1. hydroxylated α-Al2O3(0001), with 15.3 bridging OH per nm², O atom (in a molecule with no bond to the surface; bonded to H and C; donating an H bond to O) of intact adsorbed tBuCOOH, coverage 0.73 per nm²: PBEsol ΔSCF on r2SCAN+rVV10 geometries core-level O 1s binding energy (from the vacuum level of the adsorbate-free surface, calibrated to one measured line) 537.35 eV, core-level O 1s binding-energy shift (relative to the substrate's own line) 3.01 eV
2. a free-standing (110) film of 4 cation layers cut from α-PbO2-type (Pbcn) TiO2, indexed on a 4.5 × 5.5 × 4.9 Å cell, with 2 H2O taken up on each face per 35 Å² cell: r2SCAN+rVV10 (remark: not checked against measurements; sensitive to the arrangement of H; the k-mesh can miss a band edge) electron affinity (from the bulk band edge, mean of both faces) 4.78 eV
3. Mo3Al in Pm-3n, Mg on Al's site, rich limits set by the pure elements or spontaneous vacancies, ignoring other compounds: RPBE on r2SCAN geometries (remark: not checked against measurements) solution energy (Mo-rich, Mg from bulk Mg) 0.90 eV, solution energy (Al-rich, Mg from bulk Mg) 1.83 eV
4. Si(100) 2×1 with both atoms of every dimer bearing one Br, etch step (*Si)2SiBr2 + HBr(g) → (*Si)SiBr3 + *SiH (HBr breaking the Si-Si back bond; once the site has reacted with 1 Br2), 1.18 nm^2 surface supercell: RPBE//r2SCAN+rVV10 (remark: not checked against measurements; includes the strain of a crowded layer; one ligand starts as a bridge to another atom) adsorption energy before reaction (negative if bound) 0.09 eV
5. W substituting for Cu at the coincidence interface of Al-terminated θ-CuAl2(001) with O-terminated α-quartz SiO2(0001), 1 solute per 1.08 nm², 3:5 surface unit cell match, twist angle 15°, SiO2 strain 3.5% and -0.4%: RPBE (remark: not checked against measurements; an idealized interface, with no sites tried inside the SiO2; the partner has distorted) segregation energy from a substitutional site in bulk CuAl2 (negative if bound) (most stable site) -0.98 eV
6. cristobalite-like GeSe2 in I-42d, Cr on Ge's site: r2SCAN+rVV10 with HSE06 band edges (remark: less sure for a partly filled d or f shell; a charge may not be stable; this method missed its lab check) transition level above valence band (-1/-2) 2.07 eV, transition level below conduction band (-1/-2) 0.31 eV, transition level above valence band (-2/-3) 2.09 eV, transition level below conduction band (-2/-3) 0.28 eV
7. wurtzite GaN in P63mc, Ca on Ga's site next to Cd on Ga's site, net spin 0 μB at charge 0 and 1 μB at charge -1: HISS (remark: the spin is unsure; may be a broken-symmetry spin state; the carrier's state changes on the way, so the curve is extrapolated; from an extrapolated curve; such barriers missed their lab check, and real ones can be far lower) classical capture barrier from the configuration-coordinate curves (electron capture at charge 0) 2.06 eV
8. amorphous InGaZnO_x (In/Ga/Zn molar ratio 4/2/3), O atom (neighbours Ga at 1.83 Å (which has 3 O), In at 2.11 Å (6 O), In at 2.14 Å (4 O); 2.7 Å from the defect) at an O vacancy with one H 3.5 Å away (charge 0; as H on metal; the missing O was bonded to 1 In, 1 Ga and 2 Zn; the metals nearest to the vacant site are In at 1.7 Å, In at 2.2 Å, In at 2.3 Å, Zn at 2.9 Å and Ga at 3.4 Å): HSE06 on r2SCAN geometries (remark: a learned potential made the glass; this form is never the stable one in HSE06) net s spin on the atom (in its PAW sphere) 0.004 electrons, net p spin on the atom (in its PAW sphere) 0.036 electrons
9. NH3 on Rh(111) with 2.5 Me-amd nm⁻² preadsorbed, 1.57 nm² cell, Me-amd: N,N'-dimethylacetamidinate: r2SCAN+rVV10//rev-vdW-DF2 (remark: the same calculation in rev-vdW-DF2 missed its lab check on clean surfaces; the slab's lower magnetic state isn't used; the clean surface's cell may differ in width) change in adsorption energy from the clean surface (positive if weaker) 0.28 eV
10. individual Fe adatom at the Ti(0001) B-step with triangular microfacets: RPBE (remark: the same calculation in r2SCAN+rVV10 missed its lab check on barriers; the adatom is metastable, as it's lower once it enters or rearranges the surface; functionals disagree on its spin) hopping barrier on the upper terrace 0.143 eV, hopping barrier along the step's foot 0.164 eV, barrier for descending the step by a hop, from its upper edge 1.299 eV, Ehrlich-Schwoebel barrier by a hop (descent saddle less terrace saddle) 1.075 eV, barrier for descending the step by exchange, from its upper edge 0.237 eV, Ehrlich-Schwoebel barrier by exchange (descent saddle less terrace saddle) 0.013 eV
11. clean Ge(001)-(2×1) under −3.0% biaxial strain, neutral Pb atom on Ge's site, periodic surface cell, 1.20 nm²: r2SCAN+rVV10 (remark: includes a rearrangement of the surface) mean length of the Pb atom's bonds to the host (in the second atomic layer) 2.75 Å, mean length of the Pb atom's bonds to the host (in the third atomic layer (under a dimer row)) 2.85 Å, mean length of the Pb atom's bonds to the host (in the fourth atomic layer (under a dimer row)) 2.63 Å
12. Ag(111) (clean surface), O atom (in OH; bonded to H, and to 3 Ag of the surface) of the adsorbed product of the step H2O → OH* + H* (H2O dissociates at a bond to H), coverage 0.87 × 10¹⁴ cm⁻²: r2SCAN on r2SCAN+rVV10 geometries (remark: the product may have lower forms) Bader charge of O (ground state) -1.23 e, Bader charge of O (with the core hole, counting its charge) -0.84 e, adsorbate's gain of Bader electrons with the core hole (which overstates the charge transfer) 0.44